{"formula": "Pca2₁ Hf0.75Zr0.25O2 with 6.25% Mg on cation sites, compensated by vacancies on 3.12% of O sites", "case": "zero pressure, single Hf23Zr7Mg2O62 SQS realization, uniform (no nucleation or domain walls) switching via Pbcm with through-plane O displacement past the cations", "xc": "r2SCAN meta-GGA", "remark": "not checked against measurements", "ferroelectric switching barrier [meV per formula unit]": 168.9, "end-point energy difference of the switching path (final minus initial) at fixed dopant arrangement [meV per formula unit]": 14.0, "c-axis spontaneous polarization, half the polarization change on switching [μC cm⁻²]": 69.8}
{"formula": "bare Mo(110)", "case": "band of the skeletal bend at CH bonded to two C and two Mo (mixed with the skeletal bend at C bonded to two C, Mo and N; the higher in wavenumber of 2 such; one mode per cell) at the reacting site after the step aniline → NHPh* + H* (aniline dissociates at a bond to H), 1.1 nm² cell", "xc": "DFT (PBEsol)", "remark": "such values missed their lab check in r2SCAN+rVV10; the product may have lower forms", "harmonic wavenumber [cm-1]": 542}
{"formula": "hexagonal Ru (elemental ruthenium)", "sg": "P63/mmc", "case": "pair of Cu atoms, each substituting for Ru,, 96 atoms in the defect-free supercell", "xc": "PBEsol on rescaled r2SCAN geometries", "remark": "not checked against measurements; only an order of magnitude, with no vibrational entropy", "common logarithm of the equilibrium pair formation constant at 100 °C (pairs over the product of unbound solutes, each normalised per host atom, at infinite dilution)": 3.8, "common logarithm of the equilibrium pair formation constant at 400 °C (pairs over the product of unbound solutes, each normalised per host atom, at infinite dilution)": 2.4}
{"formula": "c-boron nitride", "case": "Fe atom occupying a B lattice site (FeB), charge -1, spin 2, about D2d symmetry, nucleus: N with 4 B at 1.54 to 1.57 Å, 3.98 Å from the atom with the most spin, mean of 4 alike", "xc": "r2SCAN on HSE06 geometries", "¹⁴N quadrupole coupling constant e²qQ/h [MHz]": -0.46, "net spin within the atom's Voronoi cell [electrons]": 0.010}
{"formula": "the reaction CO* → C* + O* on Si-terminated Mo3Si(110) precovered with 3.0 CO per nm²", "case": "1.35 nm² cell", "xc": "rev-vdW-DF2", "remark": "this method missed its lab check on clean surfaces' barriers", "intrinsic activation energy of the surface step, from the adsorbed reactant [eV]": 1.84, "Ea of the reverse step, with the products adsorbed apart as the reference [eV]": 1.31, "ΔEa,app (covered − clean), with gas-phase reference states [eV]": -0.13}
{"formula": "the gas-phase ion-pair formation e⁻ + NbPhF4 → NbPhF3⁺ + F⁻ + e⁻", "xc": "r2SCAN-D4//ωB97X-D3(BJ)", "remark": "not checked against measurements", "thermochemical threshold Eth(0 K) [eV]": 9.11}
{"formula": "NbAl3", "sg": "I4/mmm", "case": "Re on Al's site, the lowest of the inequivalent sites, rich limits set by the pure elements or spontaneous vacancies, ignoring other compounds", "xc": "r2SCAN meta-GGA", "remark": "not checked against measurements", "solution energy of Re under Nb-rich conditions, relative to bulk Re [eV]": 1.53, "solution energy of Re under Al-rich conditions, relative to bulk Re [eV]": 2.17}
{"formula": "Mg- and Mo-codoped o-ZrO2 (Pca2₁), Mg at 6.25% and Mo at 6.25% of the cation sublattice", "case": "relaxed lattice parameters and positions (zero stress), one Zr28Mg2Mo2O64 SQS, no configurational averaging", "xc": "DFT-LDA", "remark": "not checked against measurements", "unit-cell dimension a [angstrom]": 5.200, "lattice constant b [angstrom]": 4.991, "unit-cell edge c [angstrom]": 5.017}
{"formula": "N_O substitutional defect near the SiO2/Al0.25Ga0.75N interface, polar-face model", "case": "d = 1.1 Å into a-SiO2 from the metal-polar (0001) Al0.25Ga0.75N interface (#1), site coordinated by 1 Al and 1 Si", "xc": "HISS", "remark": "one site in one model; the same calculation in HSE06 missed its lab check", "E(+3/+2) − EV, with EV of Al0.25Ga0.75N [eV]": 0.05, "E(+2/+1) − EV, with EV of Al0.25Ga0.75N [eV]": 1.07, "E(+1/0) − EV, with EV of Al0.25Ga0.75N [eV]": 1.92, "E(0/-1) − EV, with EV of Al0.25Ga0.75N [eV]": 3.20}
{"formula": "amorphous InGaZnO4 with 6.9 OH groups/nm²", "case": "surface O atom (bonded to Ga, and to Si of the adsorbate; 0.4 Å below the adsorbate-free surface's top heavy atom; one of 2 alike) beside the adsorbed product of the step O-H* + O-SiCl3* → (O)2SiCl2* + HCl (earlier: SiCl4 binds at O-H and loses Cl as HCl), θ = 0.86 nm⁻²", "xc": "r2SCAN on r2SCAN+rVV10 geometries", "remark": "one small patch, and a learned potential made the glass; the surface is metastable, as it has a lower form; the product may have lower forms", "initial-state Bader charge of O (no core hole) [e]": -1.48, "Bader atomic charge q(O) in the core-hole final state, hole charge counted [e]": -0.84, "spread of the O 1s initial-state shifts across like atoms (highest minus lowest) [eV]": 0.11}
{"formula": "atomic I adsorbed on Co/Si-terminated CoSi(100) precovered with 0.6 iPr-dad per nm²", "case": "1.56 nm² cell, iPr-dad: 1,4-diisopropyl-1,4-diazabutadiene", "xc": "r2SCAN+rVV10//rev-vdW-DF2", "remark": "the same calculation in rev-vdW-DF2 missed its lab check on clean surfaces; the energy of spin polarization is rev-vdW-DF2's; the slab's lower magnetic state isn't used", "Ead (negative = bound) [eV]": -2.97}
{"formula": "amorphous In-Ga-Zn-O (In:Ga:Zn = 4:1:1)", "case": "nearest metal to an H on metal at an O vacancy holding one H (charge +1)", "xc": "LAK ΔSCF on r2SCAN geometries", "remark": "not checked against measurements; a learned potential made the glass; without the cell's charged background, about 0.2 eV higher per unit of positive charge; some sites include a lasting rearrangement of the glass", "average In 3d chemical shift at 14 indium sites from the mean indium binding energy in the defect-free film [eV]": 0.19, "lowest shift in In 3d core-electron binding energy (ΔCEBE) among 14 indium sites, measured from the indium mean in the defect-free film [eV]": -0.09, "In 3d BE shift vs. the defect-free film's In mean (highest of 14 sites occupied by In) [eV]": 0.54, "average In 3d BE shift for the 6 sites with 4 O and 1 H nearest neighbors (vs. the In mean in the defect-free film) [eV]": 0.18, "average In 3d BE shift for the 8 sites with 5 O and 1 H nearest neighbors (vs. the In mean in the defect-free film) [eV]": 0.20}
{"formula": "HfZrO4", "sg": "Pc", "case": "N on O's site next to Sc on Hf's site, polar orthorhombic phase, Hf and Zr in alternate (001) planes, charge +3, spin 1/2, on the O site with 2 Hf and 1 Zr at a mean 2.11 Å, about C1 symmetry, nucleus: O with 2 Hf at 2.12 to 2.21 Å and 2 Zr at 2.14 to 2.30 Å, 2.53 Å from the atom with the most spin", "xc": "r2SCAN on HSE06 geometries", "¹⁷O NQCC [MHz]": -1.32, "net spin within the atom's Voronoi cell [electrons]": 0.020}
{"formula": "fivefold-coordinated site on GaF3(01-12)", "case": "ligand transfer F* + B(CH3)3 → CH3* + BF(CH3)2, which hands CH3 to a top Ga atom (originally bonded to 5 F), lateral cell area of 2.01 nm²", "xc": "HSE06-D3(BJ)//r2SCAN+rVV10", "remark": "not checked against measurements", "ΔE of the deepest bound state found vs. the separated reactants [eV]": -1.32, "ΔE_reaction, most strongly bound state found to noninteracting products [eV]": 1.28}
{"formula": "low quartz (silicon(IV) oxide)", "case": "C-Cu pair (C_O–Cu_i), μ_tot(q = 0) = 1 μB, μ_tot(q = -1) = 0 μB, q = -1 in a metastable atomic configuration", "xc": "HISS", "remark": "such values missed their lab check", "E(q = 0, Req of q = -1) − E(q = 0, Req of q = 0) [eV]": 1.08, "Huang–Rhys factor on the q = 0 potential energy surface, starting from the q = -1 structure": 22, "effective phonon energy ħΩ in charge state 0, along the 0/-1 configuration coordinate [meV]": 38, "E(q = -1, Req of q = 0) − E(q = -1, Req of q = -1) [eV]": 1.05, "Huang–Rhys factor on the q = -1 potential energy surface, starting from the q = 0 structure": 22, "effective phonon energy ħΩ in charge state -1, along the 0/-1 configuration coordinate [meV]": 37}
{"formula": "reaction AlH(N(CH3)2)* → AlH* + N(CH3)2* on Al/Cu-terminated η2-CuAl(001) (axes b < c < a)", "xc": "RPBE//rev-vdW-DF2", "intrinsic activation energy of the surface step, from the adsorbed reactant [eV]": 0.94}
{"formula": "hydroxylated monoclinic HfO2(-111), with 2.3 terminal OH and 2.3 bridging OH per nm²", "case": "O atom (in C6H14O3V; bonded to V) of the adsorbed product of the step O-H* + VO(OiPr)3 → O-VO(OiPr)2* + iPrOH, coverage 0.76 per nm²", "xc": "r2SCAN ΔSCF on r2SCAN+rVV10 geometries", "remark": "its lab check passed, but had no case like this; the product may have lower forms", "binding energy Eb of the oxygen 1s level with respect to the vacuum level of the surface without adsorbates (calibrated to one measured line) [eV]": 535.61, "O 1s relative binding energy (substrate line set to zero) [eV]": 0.40, "O 1s XPS shift due to initial-state effects, measured from the substrate's own peak [eV]": 0.62, "final-state contribution to the O 1s core-level shift relative to the substrate peak [eV]": -0.22}
{"formula": "a-GaZnO (Ga:Zn = 1:5)", "case": "Zn atom (neighbours O at 1.86 and 1.94 Å; H at 1.65 Å; nearest metal Ga at 2.68 Å; 1.58 Å from the defect) at an O vacancy holding one H (charge 0; as H on metal; the missing O was bonded to 1 Ga and 3 Zn; nearest metals Zn at 1.6 Å, Ga at 1.9 Å, Zn at 2.3 Å, Zn at 2.3 Å and Ga at 3.2 Å)", "xc": "LAK on r2SCAN geometries", "remark": "a learned potential made the glass; it may ionize in a larger cell; this form is never the stable one in HSE06", "Ns↑ − Ns↓ in the atom's PAW sphere [electrons]": -0.011, "p-orbital spin population in the atom's PAW sphere [electrons]": 0.005, "spin-up minus spin-down d occupation in the atom's PAW sphere [electrons]": 0.037}
{"formula": "4H-SiC", "sg": "P63mc", "case": "Be on Si's site next to Mg on Si's site, in its lowest form at each charge", "xc": "HSE06 hybrid DFT", "remark": "the spin is unsure; not checked against measurements", "P_min (q = -2, EF at VBM), lowest principal value of the elastic dipole tensor Pij (P > 0 for expansion) [eV]": -8.0, "elastic dipole P_mid (intermediate eigenvalue, positive for outward expansion of the crystal), charge -2, EF = VBM [eV]": 12.5, "largest elastic dipole eigenvalue at charge -2, Fermi energy at the valence-band maximum (positive if the lattice expands) [eV]": 20.2}
{"formula": "C2H4 adsorbate on the Al/Ru-terminated RuAl(110) facet", "xc": "detailed balance with unit sticking on rev-vdW-DF2", "remark": "this method missed its lab check on binding energies", "log₁₀ of the desorption rate coefficient in s⁻¹ at 200 °C": 2.3, "log₁₀ of the desorption rate coefficient in s⁻¹ at 300 °C": 4.8, "log₁₀ of the desorption rate coefficient in s⁻¹ at 400 °C": 6.5}
{"formula": "a-InZnO (In:Zn = 2:1)", "case": "O atom (bonded to 4 In; 2.98 Å from the defect) at an O vacancy (charge +2; the missing O was bonded to 3 In and 1 Zn; nearest metals In at 2.3 Å, In at 2.3 Å, In at 2.6 Å, Zn at 2.7 Å and In at 3.3 Å)", "xc": "LAK on r2SCAN geometries", "remark": "such values missed their lab check; a learned potential made the glass; includes a lasting rearrangement of the glass; the sign means little, as η is near 1", "¹⁷O quadrupolar coupling constant C_Q [MHz]": -1.11}
{"formula": "zinc-blende indium monophosphide", "sg": "F-43m", "case": "Si-vacancy pair (SiIn–VP), minimum-energy configuration at every charge state", "xc": "HSE06 hybrid DFT", "remark": "it may have changed its form", "ε(+1/0) − E_VBM at -2% (001) biaxial strain, lowest-energy orientation [eV]": 0.548}
{"formula": "Ga7AlAs8", "sg": "F-43m", "case": "Fe on Ga's site, an ordered alloy, on the 24g site with 4 As neighbours at a mean 2.46 Å, in the growth that favours it most, with chemical potentials relative to the elements of -0.04 eV for Fe and -0.73 eV for Ga", "xc": "r2SCAN with HSE06 band edges", "remark": "not checked against measurements", "defect formation energy at the valence band maximum (q = 0) [eV]": 0.93, "defect formation energy at the valence band maximum (q = -1) [eV]": 1.67, "defect formation energy at the valence band maximum (q = -2) [eV]": 3.32, "defect formation energy at mid-gap [eV]": 0.93}
{"formula": "a-InGaO (In:Ga = 1:2)", "case": "O atom (bonded to 3 Ga at 1.85 to 1.90 Å), sample 3, generated by quenching, no defect introduced", "xc": "LAK on r2SCAN geometries", "remark": "such values missed their lab check; a learned potential made the glass", "¹⁷O quadrupolar coupling constant C_Q [MHz]": 5.45}